DFT results

With r²SCAN+rVV10, we obtain for a C atom (in C6H10; bonded to 2 C, and to Si of the surface) of reacted 3-hexyne (turned into C7H13 (with CH3 from the slab, on Si)) on a-SiO<sub>2</sub> carrying 2.1 trimethylsilyloxy groups and 2.1 OH per square nanometre (adsorbate coverage of 0.69 per nm²) (remark: one small patch, and a learned potential made the glass; the surface is metastable, as it has a lower form; other products may be lower) a min. C-C bond distance of 1.35 angstrom, a length of the longest carbon–carbon bond of 1.52 angstrom, a carbon–silicon bond distance to the surface of 1.88 angstrom and a z − z(top heavy atom of the adsorbate-free surface) of -0.1 angstrom. Calculations on the band of the rock of NH2 bonded to Si (4 modes per cell) at the reacting site after the step N-H* + SiMe3(NMe2) → N-SiMe3* + HNMe2 on amorphous Si3N4 with 4.3 NH2 and 4.3 NH per nm² (1.2 nm² cell) with PBEsol (remark: such values missed their lab check in r2SCAN+rVV10; one small patch, and a learned potential made the glass; the product may have lower forms) yield an intensity-weighted mean harmonic frequency of 909 cm⁻¹. With PBE0-D4//rev-vdW-DF2, we obtain for solid Dy(C10H10F7O2)3(phen) (C10H10F7O2 has SMILES CC(C)(C)C(=O)C=C([O-])C(F)(F)C(F)(F)C(F)(F)F) (molecular crystal, space group P21/c, 4 formula units per primitive cell) (remark: the same calculation in rev-vdW-DF2 missed its lab check on differences between like compounds) a sublimation energy excluding zero-point and thermal contributions of 162.5 kJ mol⁻¹, a heat of sublimation at 298 K (approximated as static energy − 2RT) of 157.6 kJ mol⁻¹ and a static sublimation energy (D4 dispersion term only) of 192.0 kJ mol⁻¹. With rev-vdW-DF2, we obtain for an ordered monolayer of the alcohol C8H18O (R-OH → RO* + ½ H2, R = octyl) on adsorbate-free Pt(111) surface (remark: not checked against measurements; a small difference, which magnifies errors) an incremental reaction energy per added molecule (3.75 → 4.28 nm⁻², negative if exothermic) of 0.5 eV and an incremental reaction energy per added molecule (4.28 → 5.00 nm⁻², negative if exothermic) of -0.5 eV. With RPBE, we obtain for SiC [F-43m] (in uniaxial strain normal to (100), lateral lattice held) a Cauchy stress at 18% tensile strain of 57.7 GPa, a Cauchy stress at 21% tensile strain of 64.8 GPa, a Cauchy stress at 24% tensile strain of 71.1 GPa, a Cauchy stress at 27% tensile strain of 76.5 GPa and a Cauchy stress at 30% tensile strain of 80.9 GPa. With r2SCAN, we obtain for an O atom (neighbours Ga at 1.79 Å (which has 4 O), Zn at 1.89 Å (3 O), Zn at 1.97 Å (4 O); 3.08 Å from the defect) at an O vacancy holding one H (charge 0; as H on metal; the missing O was bonded to 4 Zn; nearest metals Zn at 1.9 Å, Zn at 2.0 Å, Zn at 2.1 Å, Zn at 2.4 Å and Zn at 3.6 Å) in amorphous Ga-Zn-O with Ga:Zn = 1:5 (remark: a learned potential made the glass; this form is never the stable one in HSE06) a s-projected atomic spin population (PAW sphere) of 0.005 electrons and a p-projected spin density integrated over the atomic PAW sphere of 0.052 electrons. Calculations on the dissociation of MoF<sub>3</sub>* into MoF<sub>2</sub>* and F* on Si-terminated hexagonal MoSi<sub>2</sub>(10-11) with harmonic transition-state theory on rev-vdW-DF2 (remark: this method missed its lab check on barriers; the surface itself rearranges; a bond is so stretched that an adsorbate may be little more than its pieces; the saddle has no imaginary mode on a rigid slab; the path may not begin at the reactant's pose) yield a base-10 logarithm of the forward reaction rate constant in s⁻¹ at 200 °C of 10.4, a base-10 logarithm of the forward reaction rate constant in s⁻¹ at 300 °C of 10.8 and a base-10 logarithm of the forward reaction rate constant in s⁻¹ at 400 °C of 11.0. Calculations on an In atom (bonded to 6 O; 3.25 Å from the defect) at an O vacancy holding one H (charge -1; as H on metal; the missing O was bonded to 2 In and 1 Ga; nearest metals Ga at 1.8 Å, In at 2.0 Å, In at 2.4 Å, In at 3.4 Å and In at 3.5 Å) in amorphous In-Ga-O with In:Ga = 2:1 with HSE06 on r²SCAN geometries (remark: such values missed their lab check, which had only other elements; a learned potential made the glass; it may ionize in a larger cell; metals trap two of the electrons, and in HSE06 such forms are almost never as stable as charge +1; includes a lasting rearrangement of the glass) yield a ¹¹⁵In NMR quadrupolar coupling parameter C_Q of 54 MHz. With optB88-vdW//rev-vdW-DF2, we obtain for N2H4 adsorbed on Mo(110) precovered with 1.1 C6H6 per nm² (1.75 nm² cell) (remark: the same calculation in rev-vdW-DF2 missed its lab check on clean surfaces; the clean surface's cell may differ in width) a ΔE<sub>ads</sub> relative to the clean surface (positive = weaker adsorption) of 0.22 eV. Calculations on Gd-doped polar orthorhombic Hf<sub>0.25</sub>Zr<sub>0.75</sub>O<sub>2</sub> (Pca2₁) with Gd on 6.25% of cation sites and charge-compensating vacancies on 1.56% of O sites (at zero stress, single quasirandom Zr<sub>23</sub>Hf<sub>7</sub>Gd<sub>2</sub>O<sub>63</sub> supercell without domain walls, tensor axes: 1 long axis, 3 along P (P = 0 in fluorite)) with LDA (remark: not checked against measurements) yield an elastic stiffness constant C<sub>11</sub> of 385 GPa, an elastic stiffness constant C<sub>22</sub> of 379 GPa, an elastic stiffness constant C<sub>33</sub> of 367 GPa, an elastic stiffness constant C<sub>23</sub> of 130 GPa, an elastic stiffness constant C<sub>13</sub> of 130 GPa and an elastic stiffness constant C<sub>12</sub> of 162 GPa. With PBEsol ΔSCF on r²SCAN+rVV10 geometries, we obtain for a surface Ga atom (bonded to 3 N, and to Cl of the adsorbate; 1.6 Å below the adsorbate-free surface's top heavy atom) beside reacted HfCl4 (turned into Cl4FHf (with F from the slab, on F and Ga)) on GaN(10-10), with one F on each top Ga and one H on each top N (adsorbate coverage of 1.01 per nm²) (remark: its lab check passed, but had no case like this; other products may be lower) a Ga 2p3/2 CLS relative to the substrate component of 0.41 eV. Calculations on a recoiling Te atom in Sb2Te3 (tetradymite structure, bonded to 6 Sb, 140-atom cell at 0 K, at r2SCAN+rVV10's lattice, kicked about 3° off the line of one of its bonds, towards that neighbour, 3° from pointing at a bonded neighbour, 132° from the c axis, on a line that passes 0.2 Å from the Sb atom 3.2 Å ahead, one trajectory after a recoil of 9.09 eV) with r²SCAN molecular dynamics (remark: an atom ends near the limit at which its site counts as vacant) yield a residual Sb vacancy count of 1 and a residual Te vacancy count of 0.00. With r2SCAN, we obtain for interstitial Si near the interface of HfO2/SiO2 on Si(001) (0.4 Å into the amorphous SiO2 from interface 2, the first interface of SiO2 with HfO2, bonded to 3 O + 1 Si at charge +2, bonded to 3 O + 1 Si at charge 0) (remark: one site in one model; one charge is only metastable; includes a wider rearrangement of the stack; not converged with the cell's size; the same calculation in HSE06 missed its lab check) an E(+2/0) − E<sub>V</sub>, with E<sub>V</sub> of Si of 1.23 eV. Calculations on one impact of a neutral 25 eV Ne atom on pristine (-111) facet of m-HfO<sub>2</sub> (normal incidence, impact line 0.80 Å from an O atom 1.2 Å below the top and 1.59 Å from a Hf atom 1.2 Å below the top, slab at 0 K) with r²SCAN molecular dynamics (remark: one trajectory, not a mean) yield a maximum depth d<sub>max</sub> of Ne below the topmost host atom (negative above it) of 2.14 angstrom, a shortest distance reached between the projectile and any hafnium atom of 1.66 angstrom, a shortest distance reached between the projectile and any oxygen atom of 1.43 angstrom, a largest kinetic energy acquired by a recoiling O atom of the target of 9.84 eV and a largest kinetic energy acquired by a recoiling Hf atom of the target of 1.38 eV. With r²SCAN+rVV10, we obtain for the ligand transfer F* + Ga(NMe2)3 → NMe2* + GaF(NMe2)2, which hands NMe2 to a top In atom (originally bonded to 3 O and 3 F) on In<sub>2</sub>O<sub>3</sub>(111) (bixbyite, Ia-3, fluorinated surface, 3.4 F/nm²) (1.78 nm² surface cell) a Bader charge on the reacting F atom in the transition state of -0.80 e, a Bader charge on the reacting Ga atom in the transition state of 1.82 e and a Bader charge on the reacting N atom in the transition state of -1.12 e. Calculations on the conversion of adsorbed C<sub>2</sub>H<sub>4</sub> to 2 CH<sub>2</sub> adsorbates on the (210) surface of HfSi (Si-terminated, axis order b < c < a) with rev-vdW-DF2 yield a C–C separation in the transition state of the bond undergoing scission of 2.20 angstrom, an absolute value of the transition-state imaginary frequency, frozen slab of 466 cm⁻¹, a Q<sub>ads</sub>^TS (Bader, net) of -1.35 e and a ΔE<sub>ZPE</sub>‡ for the forward reaction of -0.15 eV. Calculations on the cleavage of the Si–O bond by H<sub>2</sub>O<sub>2</sub> (O–O bond retained) in water for the SiF<sub>3</sub>-OSiH<sub>3</sub> cluster model of SiO<sub>2</sub> (3 additional explicit water molecules, 1 M etchant, associative pathway, not the lowest path found) with ωB97M-V/C-PCM//B3LYP-D4 (remark: this method missed its lab check) yield a free energy of activation ΔG<sub>act</sub> (25 °C, max. rise from reactants or any prior minimum) of 77.5 kJ mol⁻¹. With optB88-vdW//rev-vdW-DF2, we obtain for the reaction SiCl3CH3* → SiCl2CH3* + Cl* on Si/Ti-terminated Ti5Si3(0001) (remark: the same calculation in rev-vdW-DF2 missed its lab check; the program warned about an electronic state; no saddle was found on the path) a maximum energy along the proposed reaction path, relative to the adsorbed reactant of 0.00 eV and an E<sub>a</sub>,app along the proposed path (gas-phase reactant as reference) of -1.09 eV. Calculations on a single W adatom at an A step (with a square microfacet) of Os(0001) with transition-state theory on RPBE with r²SCAN+rVV10's prefactor (remark: the same calculation in r2SCAN+rVV10 missed its lab check on barriers) yield a periphery-diffusion hopping rate per path along the foot of the step at 25 °C of 5.9e-13 s⁻¹, a periphery-diffusion hopping rate per path along the foot of the step at 100 °C of 5.6e-08 s⁻¹, a periphery-diffusion hopping rate per path along the foot of the step at 250 °C of 0.026 s⁻¹ and a periphery-diffusion hopping rate per path along the foot of the step at 400 °C of 37 s⁻¹. Calculations on a gain peak (mostly the C-H stretch of CH bonded to two C and Hf) in the infrared difference spectrum (after less before, reacting groups only, field normal to the surface, 20 cm-1 line width) of the step Si-H* + HfCp(NMe2)3 → Si-Hf(C5H5)(NMe2)2* + HNMe2 on H-saturated Si(100)-2×1 (two H per dimer, one on each Si) (cell area 1.2 nm²) with r²SCAN+rVV10 (remark: not checked against measurements; the product may have lower forms) yield an increase in I<sub>IR</sub> per cell, reported as one line of the same peak amplitude of 1.4 km/mol. Calculations on GaAlAs2 (P-4m2) with Mg on 6.25% of the Ga sites (6.8×10²⁰ cm⁻³) (ordered alloy, periodic array of neutral dopants, at the undoped r2SCAN lattice) with r2SCAN (remark: the same calculation in HSE06 missed its lab check) yield a relative spin-orbit correction to the hole conductivity mass (host bands held rigid, equal hole density) of 23 %. With r²SCAN+rVV10, we obtain for the reaction SiH3(g) + Cl* → SiH3Cl(g) (abstraction by a radical) at a surface Ge atom on Cl/Ge(110) (1.36 nm² surface cell) (remark: includes the strain of a crowded layer) a ΔE<sub>ZPE</sub> of the overall reaction, from separated reactants to separated products of 0.09 eV. Calculations on K hopping between interstitial positions in fluorite calcium fluoride (path: the lowest for long-range travel, charge +1) with PBEsol (remark: not checked against measurements) yield an E<sub>mig</sub> of 2.11 eV, a volume of migration, defined as +∂E<sub>m</sub>/∂p of 8.0 Å3, a lowest slope of migration energy vs. tensile biaxial strain in the (001) plane among hop orientations of -75 meV/%, a dE_m/dε for in-plane biaxial strain, (001) plane (ε > 0 in tension, max. over orientations) of -52 meV/%, a minimum strain derivative of the migration barrier over orientations, uniaxial stress along [110] (tensile strain positive) of -76 meV/% and an upper limit over orientations of the slope of hopping barrier versus tensile strain, uniaxial loading along [110] of 49 meV/%. Calculations on a C atom (bonded to 3 H and C; one of 6 alike) of intact adsorbed 2,2,6,6-tetramethyl-3,5-heptanedione (enol) on bare Cu(111) slab (adsorbate coverage of 0.67 per nm²) with RPBE ΔSCF on r²SCAN+rVV10 geometries (remark: not checked against measurements) yield a core-level C 1s binding-energy shift (relative to C bonded to 3 H and C in gaseous Hthd, a mean over 6 such atoms, after adding the adsorbate-free surface's work function) of -0.97 eV. Calculations on TiCl<sub>4</sub>* dissociation into TiCl<sub>3</sub>* and Cl* on Al-terminated Al<sub>3</sub>Ti(110) with 17.9 preadsorbed Ti atoms per nm² (surface cell area 1.4 nm²) with RPBE//rev-vdW-DF2 (remark: the surface itself rearranges) yield an energy of the activated complex relative to the reactant in the gas phase of -5.04 eV and a change in transition-state energy from the clean surface, with both energies relative to the gas of -4.38 eV. With r²SCAN on HSE06 geometries, we obtain for Ca on Al's site next to Ge on Al's site in alpha-Al2O3 [R-3c] (charge +2, spin 1, about C1 symmetry, nucleus: Ca with 6 O at 2.07 to 2.35 Å, part of the defect, 4.13 Å from the atom with the most spin) (remark: the isotropic part lacks core polarization) an isotropic ⁴³Ca hyperfine coupling a of -11.5 MHz and an anisotropic ⁴³Ca hyperfine constant b (A∥ = a + 2b) of -1.66 MHz. With RPBE, we obtain for In diffusion along the Σ11 (113)[1-10] symmetric tilt grain boundary in fcc Rh (remark: the same calculation in r2SCAN missed its lab check) a migration energy of the In–vacancy pair on Rh sites along [1-10] of 1.38 eV and a migration energy of the In–vacancy pair on Rh sites along [33-2] of 2.02 eV. With HSE06 ΔSCF on r²SCAN+rVV10 geometries, we obtain for a Xe atom (no bond to the surface) of reacted XeF2 (split into Xe (with no bond to the surface), F (on Ga) and F (on As)) on bare In<sub>0.5</sub>Ga<sub>0.5</sub>As(110) surface (adsorbate coverage of 0.69 per nm²) (remark: its lab check passed, but had no case like this; the alloy is an ordered stand-in; other products may be lower) a Xe 3d5/2 BE (vs. E<sub>vac</sub> of the adsorbate-free surface, one-point calibration to experiment) of 675.13 eV. With r²SCAN+rVV10, we obtain for a shorted capacitor of polar (Pca21) HfO2 (001) between Ti-ended TiN(111) electrodes (8 cation planes thick, rock-salt TiN strained to fit the film, abrupt single-domain model, polarization counted from cubic fluorite, with 1/2 O removed and 1/2 F added for each outermost cation at its top interface, polarized away from the top interface, at the interface that the polarization points away from) (remark: not checked against measurements) a d(outermost film cations–first electrode plane) of 2.86 angstrom, an out-of-plane buckling of the electrode's atomic layer adjacent to the film of 0.12 angstrom, an areal Bader charge density of the nearer half of the electrode of 4.39 e/nm², an average Bader charge of the film's outermost F atoms of -0.83 e, an average Bader charge of the film's outermost O atoms of -1.40 e and a furthest extent of the film's fluorine beyond its last cation layer towards the electrode of 1.24 angstrom. Calculations on Cd substituting for Al in luzonite-type AlGa<sub>3</sub>As<sub>4</sub> (ordered phase of the alloy) with r2SCAN yield a Bader charge on Cd for defect charge state q = 0 of 0.52 e and a Bader charge on Cd for defect charge state q = -1 of 0.51 e. Calculations on the first transition state in the aqueous cleavage of the Si-O bond of SiF3-OSiH3 (a cluster model of SiO2) by acid hydrolysis with H3O⁺ (6 further explicit waters, etchant at 1 mol/L, associative path; at this point: Si-O forms) with B3LYP-D4/C-PCM yield a Si–O_LG distance (LG: leaving group) of 1.595 angstrom, a magnitude of the imaginary frequency ν‡ of 157 cm⁻¹, a silicon–oxygen separation along the forming bond of 2.212 angstrom and an entering group–reaction centre–leaving group angle of 87 deg. With B3LYP-D4/C-PCM, we obtain for the second transition state in the aqueous cleavage of the B-O bond of BF2-OSi(OH)3 (a cluster model of borosilicate glass) by HF with H3PO4 (3 further explicit waters, etchant at 1 mol/L, its parts already together, associative path; at this point: H transfer) a B–O_LG distance (LG: leaving group) of 1.506 angstrom and a magnitude of the imaginary frequency ν‡ of 300 cm⁻¹.